First-principles data

At the PET-MAD-S 1.6 (machine-learned potential) level, cubic La$_3$CAs (Pm$\bar{3}$m) shows an E$_{form}$ of -0.62 eV atom⁻¹.
According to BLYP, TiHfZr2 (Cmmm) (remark: doubtful: it includes the strain energy of another functional's geometry) has an E$_{form}$ of 0.13 eV atom⁻¹.
According to rVV10, ScSnSbTe4 (R3m) has an E$_{form}$ of -0.54 eV atom⁻¹.
At the r²SCAN+SOC level, trigonal Al$_2$NbTi$_3$ (P$\bar{3}$m1) shows an E$_{form}$ of -0.37 eV atom⁻¹.